First-principles data

Crystal & Symmetry & System & Method & Remark & Formation energy per atom [eV atom⁻¹] \\
\hline
Ag$_{2}$Li$_{2}$SeTe & P4mm, tetragonal & - & PET-MAD-S 1.6 (machine-learned potential) & - & -0.67 \\
HfWTe$_{4}$ & - & freestanding sheet & DFT (PBE) & - & -0.31 \\
VNb$_{2}$N$_{3}$ & P$\bar{6}$m2, hexagonal & - & PET-MAD-S 1.6 (machine-learned potential) & - & -1.32 \\
Heusler Ru$_{2}$MnSi & Fm$\bar{3}$m, cubic & - & LAK & not the ground state; doubtful: it includes the strain energy of another functional's geometry & -0.50 \\
Hg$_{4}$Sn$_{2}$Se$_{3}$Te$_{3}$ & Cm, monoclinic & - & MACE-MPA-0 (machine-learned potential) & - & -0.18 \\
Sc$_{2}$CuAgS$_{4}$ & I$\bar{4}$, tetragonal & - & DFT (PBEsol) & - & -1.15 \\
SnZnO2 & P4/mmm & - & DFT (PBE) & - & -0.85 \\
Zr$_{2}$Pb$_{2}$Se$_{3}$Te$_{3}$ & Amm2, orthorhombic & - & r2SCAN meta-GGA & doubtful: it includes the strain energy of another functional's geometry & -0.85 \\